First-principles data

HSE06 run on TiCoNi2Ge2 (space group P4mm) finished: lowest Γ-point phonon frequency excluding acoustic modes (imaginary reported as negative) = 100.3 cm^-1
PET-OMat-S (machine-learned potential) run on Ru5Al2In (space group Cmmm) finished: lowest Γ-point phonon frequency excluding acoustic modes (imaginary reported as negative) = 81.69 cm^-1
MACE-MPA-0 (machine-learned potential) run on Ca2YTe3 (space group P-3m1) finished: lowest Γ-point phonon frequency excluding acoustic modes (imaginary reported as negative) = 65.79 cm^-1
r2SCAN run on MnCo3 (space group P-6m2) (remark: doubtful) finished: lowest Γ-point phonon frequency excluding acoustic modes (imaginary reported as negative) = 45.35 cm^-1
PET-OMat-S (machine-learned potential) run on Pt4Co4Si3Ge (space group Pm) finished: lowest Γ-point phonon frequency excluding acoustic modes (imaginary reported as negative) = 57.92 cm^-1
PBEsol run on Ba2AlNbO6 (space group Fm-3m) finished: lowest Γ-point phonon frequency excluding acoustic modes (imaginary reported as negative) = 134.7 cm^-1, mean high-frequency relative permittivity = 4.944, mean long-wavelength refractive index = 2.224, linear birefringence (e-ray index minus o-ray index) = 0.000
PBEsol run on TiTaCr (space group Imma) finished: lowest Γ-point phonon frequency excluding acoustic modes (imaginary reported as negative) = 131.1 cm^-1
SG4 run on Mg2TiCd (space group P4/mmm) finished: lowest Γ-point phonon frequency excluding acoustic modes (imaginary reported as negative) = 144.6 cm^-1